[PBEsol on HSE06 geometries] monoclinic InGaZnO4 (indium gallium zinc oxide) (P2/m), Re atom occupying a Ga lattice site (ReGa), Ga and Zn ordered in rows, charge +2, spin 1, about Cs symmetry, nucleus: O with 1 Re at 1.96 Å and 3 In at 2.25 to 2.31 Å, 1.96 Å from the atom with the most spin: a_iso(¹⁷O) = -0.56 MHz, anisotropic ¹⁷O hyperfine coupling constant b (A∥ = a + 2b) = 4.34 MHz, ¹⁷O quadrupole coupling constant = -2.00 MHz, Voronoi atomic spin population ρ = 0.125 electrons
[r²SCAN] wurtzite ZnO (P63mc), N on O's site next to S on O's site, charge -1, C1 symmetry, local vibrational mode: the highest of 4 (remark: its lab check passed, but had no case like this): isotopic shift in harmonic frequency on replacing the defect's ¹⁴N with ¹⁵N = -19.2 1/cm
[transition-state theory on RPBE with r²SCAN+rVV10's prefactor] single bismuth atom on the (0001) face of rhenium (remark: the same calculation in r2SCAN+rVV10 missed its lab check on barriers; only a scale, as the barrier is under 3 kT): hop frequency per pathway in the easiest direction at 250 °C = 9.3e+10 s⁻¹, hop frequency per pathway in the easiest direction at 400 °C = 1.6e+11 s⁻¹
[rev-vdW-DF2] bare ruthenium (0001) substrate, band of the antisymmetric deformation of CH3 bonded to three Ru (2 modes per cell) at the reacting site after the step GaMe3 → GaMe2* + Me*, simulation cell of 1.0 nm² (remark: such values missed their lab check in r2SCAN+rVV10; the product may have lower forms): intensity-weighted band center in the harmonic approximation = 1274 1/cm